* 1T-tantalum diselenide: BEEF-vdW heat of formation -0.7 eV/atom
* Rb2ZrBr6 [Fm-3m]: DFT (LDA) (remark: doubtful: it includes the strain energy of another functional's geometry) heat of formation -1.9 eV/atom
* NaCuBrI [P3m1, trigonal]: RPA@r2SCAN heat of formation -1.1 eV/atom
* Cu3In [P63/mmc, hexagonal]: DFT (r2SCAN) heat of formation 0.0 eV/atom